Calculated properties

According to DFT-HSE06, Ga5Al3N6As2 (P3m1) has a DOS near E_F (about ±0.4 eV) of 0.075 states/eV per atom. According to DFT-PBEsol, Ti4N3 (#65) has a DOS near E_F (about ±0.4 eV) of 0.475 states/eV per atom. According to r²SCAN+rVV10, substitutional Ga on the Co site in WMoRu5Co (#38) (1/4 substitution) has a DOS near E_F (about ±0.4 eV) of 0.781 states/eV per atom. According to HSE12s, substitutional Ti on the Nb site (site 1 of 5) in Nb14VPt (#123) (1/28 substitution) has a DOS near E_F (about ±0.4 eV) of 0.941 states/eV per atom. According to DFT-r2SCAN, TiSnSSe3 (#8) (remark: doubtful) has a DOS near E_F (about ±0.4 eV) of 0.254 states/eV per atom. At the HISS level, In2SnGeGa2Te6 (#38) shows a DOS near E_F (about ±0.4 eV) of 0.314 states/eV per atom and a mixing energy relative to InGeGaTe3 and InSnGaTe3 in the I4mm structure of 4.718 meV per atom. According to r²SCAN+rVV10, a neutral Sc self-interstitial in Sc5CSe4 (#87) (cell size N_atoms = 30) has a DOS near E_F (about ±0.4 eV) of 0.459 states/eV per atom. According to r²SCAN+SOC, substitutional Ga on the Si site (site 1 of 3) in Y2FePt3Si4 (#21) (1/12 substitution) (remark: doubtful: the average over energy may be far from the value at the Fermi level itself, and can even change the other way) has a DOS near E_F (about ±0.4 eV) of 0.387 states/eV per atom. At the DFT-PBEsol level, substitutional B on the C site in Sn2Ge3C (#156) (1/4 substitution) shows a DOS near E_F (about ±0.4 eV) of 0.133 states/eV per atom. At the DFT-PBEsol level, Y4PtAu3 (#25) shows a DOS near E_F (about ±0.4 eV) of 0.663 states/eV per atom. According to DFT-HSE06, substitutional Pt on the Ti site (site 2 of 3) in TiTaO4 (#35) (1/6 substitution) has a DOS near E_F (about ±0.4 eV) of 0.077 states/eV per atom, a spin polarization P close to the Fermi level of 53.86 %, a net μ_spin per cell of 4 μ_B and a maximum spin magnetic moment on a single atom of 0.701 μ_B. According to DFT-PBEsol, Zr8OsRu (#2) has a DOS near E_F (about ±0.4 eV) of 1.062 states/eV per atom, a shear modulus (VRH average) of 51.61 GPa, a VRH Young's modulus of 135.5 GPa, a max. Γ phonon freq. (computed cell) of 211.9 cm⁻¹, a mixing energy relative to Zr4Ru and Zr4Os in the I4/m structure of -0.749 meV per atom and a Poisson's ratio (Voigt–Reuss–Hill average) of 0.313. According to r²SCAN+SOC, neutral N in an interstitial position in TiPdIn (#194) (cell size N_atoms = 36) has a DOS near E_F (about ±0.4 eV) of 0.636 states/eV per atom. At the DFT-r2SCAN level, Lu4SeS3 (#221) shows a DOS near E_F (about ±0.4 eV) of 0.391 states/eV per atom, a shear modulus (VRH average) of 44.55 GPa, a VRH Young's modulus of 117.2 GPa, a mixing energy relative to LuS and LuSe in the Fm-3m structure of 22.13 meV per atom, a Poisson's ratio (Voigt–Reuss–Hill average) of 0.316 and a longitudinal acoustic velocity (polycrystalline average) of 4.264 km/s. At the GFN1-xTB (tight binding) level, a neutral Si vacancy (site 8 of 8) in SnGe5Si8 (R3m) (42-atom cell) (remark: doubtful: a label or description may not fit the structure that was computed) shows a DOS near E_F (about ±0.4 eV) of 0.226 states/eV per atom. According to DFT-PBEsol, La2Ni4InGa3 (#115) has a DOS near E_F (about ±0.4 eV) of 0.761 states/eV per atom. At the DFT-PBEsol level, neutral antisite Al on the Nb sublattice in Nb2V3Al (#166) (cell size N_atoms = 24) shows a DOS near E_F (about ±0.4 eV) of 1.012 states/eV per atom. According to AM05, substitutional In on the Au site in CuAuSn (#139) (1/10 substitution) has a DOS near E_F (about ±0.4 eV) of 0.318 states/eV per atom. At the TM level, NbV2S6 (#162) shows a DOS near E_F (about ±0.4 eV) of 0.589 states/eV per atom, a spin polarization P close to the Fermi level of 46.75 % and a maximum spin magnetic moment on a single atom of 1.112 μ_B. At the AM05 level, a neutral Ba vacancy defect in BaMg2Ag4 (#139) (cell size N_atoms = 28) shows a DOS near E_F (about ±0.4 eV) of 0.368 states/eV per atom. According to DFT-r2SCAN, neutral antisite Mo on the Ti sublattice in Ti2MoCu (#225) (cell size N_atoms = 32) has a DOS near E_F (about ±0.4 eV) of 0.802 states/eV per atom. According to DFT-PBEsol, substitutional Au on the Mo site in beta-MoB (#63) (dopant: Au, 7.14%) has a DOS near E_F (about ±0.4 eV) of 0.429 states/eV per atom. At the DFT-r2SCAN level, a neutral Ti vacancy defect in TiIrGe (#190) (cell size N_atoms = 36) shows a DOS near E_F (about ±0.4 eV) of 0.456 states/eV per atom. According to DFT-r2SCAN, a neutral Ti vacancy (site 6 of 7) in Ti7MoCN3 (Cm) (36-atom cell) has a DOS near E_F (about ±0.4 eV) of 0.547 states/eV per atom.